First-principles data

surface reaction IrH(PF3)4* + H* ⟶ Ir(PF3)4* + H2* on the Al/Ir-terminated IrAl(110) slab; RPBE//rev-vdW-DF2 (remark: this method puts whole depositions too far uphill); reaction energy (each species adsorbed separately) 1.23 eV
reaction AlCpCl2* → AlCl2* + (Cp)* on Al/Ni-terminated NiAl(110); rev-vdW-DF2 (remark: this method puts whole depositions too far uphill); reaction energy (each species adsorbed separately) 0.00 eV
pristine W(110), reaction SiMe3(NEt2) → C7H18NSi* + H* (by C-H scission; SiMe3(NEt2) = (diethylamino)trimethylsilane), 1.13 nm² supercell; RPBE//r2SCAN+rVV10 (remark: not checked against measurements); reaction energy (from the separated reactants to the adsorbed products, with the surface annealed) 0.32 eV
amorphous SiO2 surface bearing 4.1 OH groups per nm², reaction MoF6 → MoF5* + F* at a full inhibitor layer of trimethoxy(propyl)silane (bound by Si(nPr)(OMe)3 + H* → SiC5H13O2* + CH4O; 2.8 per nm²), less one molecule per cell,, 1.45 nm² supercell; r2SCAN+rVV10 (remark: not checked against measurements; a product has no bond to the surface, and might desorb; one patch of a glass that a learned potential made; the slab has a lower form); reaction energy (from the separated reactants to the adsorbed products) -1.24 eV
CHCH2CHC(a) → CCH2CHC(a) + H(a) on the Rh(211) facet; rev-vdW-DF2 (remark: not checked against measurements); reaction energy (each species adsorbed separately) -0.42 eV
pristine Mo(110), reaction Mo(NMe2)4 → Mo(NMe2)3* + NMe2* (Mo(NMe2)4 = tetrakis(dimethylamido)molybdenum) at a full inhibitor layer of aniline (bound by aniline → C6H6N* + ½ H2; 2.6 per nm²), less one molecule per cell,, 1.54 nm² supercell; rev-vdW-DF2//r2SCAN+rVV10 (remark: not checked against measurements); reaction energy (from the separated reactants to the adsorbed products) -0.38 eV
surface reaction SiH3Cl* → SiH2Cl* + H* on the Si-terminated PtSi(011) surface (axes b < a < c); optB88-vdW//rev-vdW-DF2 (remark: not checked against measurements); reaction energy (each species adsorbed separately) -1.24 eV
decomposition of surface-bound cyclo[C(C(C)(CH3))CCHC(CH3)(O)CHCH] to adsorbed cyclo[C(C(C)(CH2))CCHC(CH3)(O)CHCH] and adsorbed H over Ru(10-11); optB88-vdW//rev-vdW-DF2 (remark: not checked against measurements); reaction energy (each species adsorbed separately) -0.07 eV